DFT results

Formula & Space group & Case & Method & Remark & Result \\
\hline
monoclinic Sr4PSbCl2 & No. 10 & - & PET-MAD-S 1.6 (machine-learned potential) & - & Debye temperature derived from elastic moduli 240.8 K \\
tetragonal manganese aluminum (MnAl) & No. 123 & Ni_Mn center, 25% Ni doping & PBEsol+DMFT & - & maximum long-time d-shell magnetic moment in the paramagnetic phase 1.684 μB; largest instantaneous d-shell magnetic moment 2.414 μB \\
trigonal Al2GaPSb2 & No. 156 & Mg_Al center (next to 4 Sb), sublattice concentration 1/18 & DFT-PBEsol & - & ΔE_sub 0.38 eV \\
orthorhombic ZnNi2Ca2 & No. 71 & (100) surface plane, slab thickness = 8.2 Å & rev-vdW-DF2 & doubtful: it includes the strain energy of another functional's geometry & surface energy per unit area 1.07 J m-2 \\
monoclinic AlGa3P3As & No. 6 & Sn_Al center, sublattice concentration 1/4 & DFT-r2SCAN & - & cell length a 6.418 Å; length of lattice vector b 3.934 Å; c-axis length 6.747 Å; ⟨d⟩ from the doped site to its 4 NNs 2.575 Å; atomic volume change ΔΩ/Ω_0 1.810 % \\
monoclinic Ti2SiO6 & No. 9 & - & DFT-r2SCAN & doubtful: it includes the strain energy of another functional's geometry & formation enthalpy -3.16 eV per atom \\
L1₁-ordered CuPt & - & Ga_Cu center, sublattice concentration 1/16 & DFT-HSE06 & - & near-Fermi-level density of states (DOS, window half-width ≈ 0.4 eV) 0.350 states/eV per atom \\
hexagonal Ga3PtNb2 & No. 194 & neutral V_Pt center, 36-atom supercell & DFT-HSE06 & - & near-Fermi-level density of states (DOS, window half-width ≈ 0.4 eV) 0.301 states/eV per atom \\
tetragonal AgTi2 & No. 139 & (100) surface plane, slab thickness = 4.4 Å & DFT-HSE06 & doubtful: it includes the strain energy of another functional's geometry & surface energy per unit area 2.00 J m-2 \\
RbTe & P-62m & Bi substituting for Te (site 2 of 2), 1 in 18 & DFT-r2SCAN & - & cell length a 10.08 Å; c-axis length 6.634 Å; ⟨d_NN⟩ at the dopant site 2.961 Å; atomic volume change ΔΩ/Ω_0 0.512 % \\
MnCo4Ga5 & P4/mmm & (110) surface, 4.0 Å film & DFT-HSE06 & - & near-Fermi-level density of states (DOS, window half-width ≈ 0.2 eV) 0.178 states/eV per atom; spin polarisation of the electronic states near the Fermi level 45.12 %; largest atomic spin magnetic moment 4.314 μB \\
orthorhombic Ga2Pd2PtRh & No. 26 & (110) surface plane, slab thickness = 3.6 Å & PBEsol+DMFT & - & computed energy band gap 0.00 eV \\
trigonal TaHf2C2N & No. 156 & (11-20) surface plane, slab thickness = 6.4 Å & optB88-vdW & - & computed energy band gap 0.00 eV \\
Ta4W3Mo4 & C2/m & - & r²SCAN+SOC & - & near-Fermi-level density of states (DOS, window half-width ≈ 0.4 eV) 0.527 states/eV per atom \\
MgCeNi4 & F-43m & Ca substituting for Mg, 1 in 8 & DFT-PBEsol & - & cell length a 6.943 Å; ⟨d⟩ from the doped site to its 16 NNs 2.944 Å; atomic volume change ΔΩ/Ω_0 0.735 % \\
Sn2Si3C2Ge3 & C2 & Pb substituting for Sn, 1 in 6 & B3LYP & - & computed largest energy gap near the Fermi level 1.072 eV; computed gap between the highest occupied and lowest unoccupied levels 1.072 eV \\
orthorhombic Cu5PtCo3 & No. 42 & - & DFT-PBEsol & - & V/N 11.5 A^3/atom \\
monoclinic Sn2CdMgPb2Se6 & No. 5 & - & AM05+SOC & doubtful: it includes the strain energy of another functional's geometry & formation enthalpy -0.54 eV per atom \\
Sr3Mg4Y & P4/mmm & neutral Sr-on-Y antisite, 32-atom cell & DFT (LDA) & - & near-Fermi-level density of states (DOS, window half-width ≈ 0.4 eV) 0.887 states/eV per atom \\
monoclinic ZnNaKSe2 & No. 15 & - & DFT (LDA) & - & conduction-band effective mass 0.20 mₑ \\
monoclinic GaLa3Si & No. 11 & - & DFT-HSE06 & doubtful: it includes the strain energy of another functional's geometry & formation enthalpy -0.59 eV per atom \\
tetragonal Au2PtCd3 & No. 123 & - & PET-OMat-S (machine-learned potential) & - & V/N 18.8 A^3/atom \\
trigonal HfMnAs2 & No. 164 & - & DFT-PBEsol & - & formation enthalpy -0.57 eV per atom \\
monoclinic SnTaZrSe6 & No. 8 & - & vdW-DF-C09 & - & computed energy band gap 0.00 eV \\
monoclinic Pt2Hf2Se5Te3 & No. 6 & As_Se center (site 3 of 5), sublattice concentration 1/10 & PET-OMat-S (machine-learned potential) & doubtful: it includes the strain energy of another functional's geometry & ΔE_sub 1.41 eV \\
hexagonal Ga2PdPtZr2 & No. 187 & (11-20) surface plane, slab thickness = 8.9 Å & optPBE-vdW & - & near-Fermi-level density of states (DOS, window half-width ≈ 0.2 eV) 0.835 states/eV per atom \\
C54 Al2Ru & - & Pt_Al center, sublattice concentration 1/16 & DFT-PBEsol & - & ΔE_sub 1.48 eV \\
tetragonal dirubidium manganese tetrachloride (Rb2MnCl4) & No. 139 & I_Cl center (next to 1 Mn), sublattice concentration 1/16 & DFT-r2SCAN & - & ΔE_sub 0.98 eV \\
tetragonal Zn2CuMgSe4 & No. 121 & - & DFT-PBEsol & - & stiffness matrix element C33 77.19 GPa; stiffness matrix element C44 22.87 GPa; isotropic Poisson ratio (VRH) 0.393; longitudinal acoustic velocity (polycrystalline average) 4.056 km/s; polycrystalline shear wave velocity 1.702 km/s; Debye temperature derived from elastic moduli 202.6 K \\
rhombohedral RuTaPb2O6 & No. 148 & - & DFT-r2SCAN & - & magnetic moment per atom 0.10 μ_B/atom \\
triclinic GaCdPd4 & No. 1 & - & DFT-HSE06 & - & near-Fermi-level density of states (DOS, window half-width ≈ 0.4 eV) 0.237 states/eV per atom; E_mix (ref. Pd2Cd and Pd2Ga, both C2/m) 6.004 meV per atom \\
orthorhombic Ir5Ta3 & No. 65 & neutral V_Ir center (site 1 of 3), 32-atom supercell & BEEF-vdW & - & near-Fermi-level density of states (DOS, window half-width ≈ 0.4 eV) 0.689 states/eV per atom \\